First-principles data

| Crystal | System | Functional | Remark | Result |
|---|---|---|---|---|
| polar Pca2_1 Hf₀.₅Zr₀.₅O₂(001) slab between the (110) faces of two tantalum electrodes shorted together | MFM stack with abrupt interfaces, single-domain ordered-alloy FE of 8 cation layers, BCC tantalum strained to the FE lattice, P counted from nonpolar cubic fluorite | r2SCAN+rVV10 | this method missed its lab check; includes any change in the interface's bonding | ΔφBn on switching P from pointing toward the electrode to pointing away from it -0.37 eV; n-type SBH difference between polarization states (away from minus toward the electrode, scaled to large film thickness) -0.33 eV; λ_eff -0.027 Å |
| zero-bias junction of FE Hf₀.₅Zr₀.₅O₂(001) (Pca2_1) with Ti-terminated TiN(111) on both sides | 8 cation planes thick, ordered alloy, rock-salt TiN strained to fit the film, abrupt single-domain model, polarization counted from cubic fluorite, with 1/2 O added for each outermost cation at its top interface, at the top electrode | PBEsol with a finer k-mesh on r2SCAN+rVV10 geometries | the same calculation in r2SCAN+rVV10 missed its lab check; includes any change in the interface's bonding | ΔφBn on switching P from pointing toward the electrode to pointing away from it 0.17 eV |